formula & space group & theory & result & measured \\
\hline
potassium silver titanium telluride K$_{2}$Ag$_{2}$TiTe$_{4}$ & C222 & r2SCAN+rVV10 & potassium 3p occupation number per atom 6.0; centroid of the occupied K 3p PDOS (E$_{VBM}$ = 0) -14.52 eV; silver 4d occupation number per atom 9.9; centroid of the occupied Ag 4d PDOS (E$_{VBM}$ = 0) -4.33 eV; titanium 3d occupation number per atom 2.8; centroid of the occupied Ti 3d PDOS (E$_{VBM}$ = 0) -1.92 eV & - \\
C14H16S4 & P-1 & r2SCAN+rVV10 & electron effective mass m* 4.20 m0 & - \\
Ag-Au-Sn compound AgAuSn$_{2}$ & P2$_{1}$/m & DFT (r2SCAN) & spectral extent of optical hyperbolicity 0.00 eV; avg. Im ε$_{inter}$ for λ from 800 to 2500 nm 64 & - \\
Ba2In5Ga3 & P-4m2 & DFT (r2SCAN) & shortest In–Ga bond length 2.71 Å; shortest Ga–Ga distance 2.78 Å; shortest In–In distance 2.97 Å; shortest Ba–In bond length 3.64 Å & - \\
Zr-Ir-Au compound Zr$_{2}$Ir$_{2}$Au & P4/mbm & DFT (r2SCAN) & shortest Zr–Ir bond length 2.68 Å; shortest Ir–Au bond length 2.95 Å & - \\
C6H8N2O & P21/c & r2SCAN+rVV10 & hull distance 162 meV per atom; E$_{coh}$ 4.75 eV/atom; crystal density 1.39 g/cc & - \\
BaVOF$_{4}$ & Pca2$_{1}$ & r2SCAN+U & fluorine 2p occupation number per atom 5.7; centroid of the occupied F 2p PDOS (E$_{VBM}$ = 0) -3.96 eV & - \\
Ba$_{2}$P$_{2}$O$_{7}$ & P1 & DFT (r2SCAN) & hull distance 66 meV per atom; E$_{coh}$ 5.75 eV/atom; crystal density 4.44 g/cc & Ba2P2O7 (phase not stated): density = 3.9 g/cm³ (293 K) \\
Ca$_{2}$GaSbSe$_{5}$ & Cmc2$_{1}$ & r2SCAN+rVV10 & mean atomic volume 24.9 Å^3/atom & - \\
Sr-Ru-Al compound SrRuAl$_{4}$ & Pmma & DFT (r2SCAN) & bare Drude plasma energy 4.08 eV; lowest bare plasma energy over all polarisations 2.32 eV; lowest plasmon frequency 14.44 eV; α$_{s}$ (opaque sample) 48 %; T$_{lum}$ (film thickness 10 nm) 25 %; spectral extent of optical hyperbolicity 0.00 eV & - \\
TiAl28 & I-43m & DFT (r2SCAN) & V$_{zz}$ at the Ti nucleus 0.00 ×10²¹ V/m² & - \\
GeP & R3m & r2SCAN+rVV10 & DOS at the Fermi level 0.012 per eV per atom & - \\